According to r²SCAN+rVV10, the etch step PF3(g) → F (on 1 Ga) + PF2 (on 1 Ga and 1 N) (PF3 breaking its P-F bond) on GaN(10-10) (clean surface) (0.99 nm² supercell) (remark: the saddle covers only a later part of the step) has a fluorine–phosphorus separation in the transition state for the bond that breaks of 1.75 angstrom.